First-principles data

[r²SCAN] V5Si3 (space group P63/mcm): V RMS displacement per axis at 298 K = 0.063 Å, Si RMS displacement per axis at 298 K = 0.064 Å
[r²SCAN] Sr2ScSbO6 (space group P21/c): temperature coefficient of the band gap at 300 K = -1.01 meV/K, zero-point motion correction to the bandgap = -647 meV, band gap renormalization at 300 K = -813 meV, ΔEg (0 K → 300 K) = -166 meV, Tr(ε∞)/3 = 3.90
[HSE06 with spin–orbit coupling] CaSeF6 (space group R-3), holes: highest power factor normalised by the relaxation time at 300 K = 16 ×10¹⁰ W/(m K² s), highest power factor normalised by the relaxation time at 600 K = 18 ×10¹⁰ W/(m K² s), highest power factor normalised by the relaxation time at 900 K = 15 ×10¹⁰ W/(m K² s)
[HSE06 with spin–orbit coupling] AlGeSe (space group No. 166): σa/τ (undoped, 600 K) = 5.7e-05 ×10¹⁸ per Ω m s, σa/τ (undoped, 900 K) = 0.0057 ×10¹⁸ per Ω m s, conductivity-to-relaxation-time ratio (undoped, c direction, 600 K) = 1.2e-05 ×10¹⁸ per Ω m s, conductivity-to-relaxation-time ratio (undoped, c direction, 900 K) = 0.0013 ×10¹⁸ per Ω m s